Calculated properties

Q: What does r2SCAN+rVV10 give for NiS2C2N2 [#12]?
A: The net magnetic moment μ is 0.00 Bohr magnetons per atom.

Task: estimate the r2SCAN+U result for MoLaBa2O6 [#14].
Answer: net magnetic moment μ 0.10 Bohr magnetons per atom

Q: What does r2SCAN+U give for glaucochroite (MnCaSiO4)?
A: The net magnetic moment μ is 0.00 Bohr magnetons per atom.

Task: estimate the r²SCAN result for CuSr2F6 [#32].
Answer: net magnetic moment μ 0.11 Bohr magnetons per atom

Task: estimate the r2SCAN+U result for Ni4BaO8 [#166].
Answer: net magnetic moment μ 0.00 Bohr magnetons per atom

Q: What does r2SCAN+rVV10 give for OsOCl2 [#71]?
A: The net magnetic moment μ is 0.00 Bohr magnetons per atom.

Q: What does r²SCAN give for Ta2AlO6 [#136]?
A: The net magnetic moment μ is 0.00 Bohr magnetons per atom.

Q: What does r²SCAN give for CuSr2Ge2O7 [#113]?
A: The net magnetic moment μ is 0.00 Bohr magnetons per atom.

Q: What does r²SCAN give for EuAl3(BO3)4 [C2]?
A: The net magnetic moment μ is 0.30 Bohr magnetons per atom.

Q: What does r2SCAN+U give for V2Gd5O12 [#5]?
A: The net magnetic moment μ is 0.42 Bohr magnetons per atom.

Q: What does r²SCAN give for Nb4O5 [#137]?
A: The net magnetic moment μ is 0.00 Bohr magnetons per atom.

Q: What does r2SCAN+U+rVV10 give for Ta2CrF12 [#2]?
A: The net magnetic moment μ is 0.27 Bohr magnetons per atom.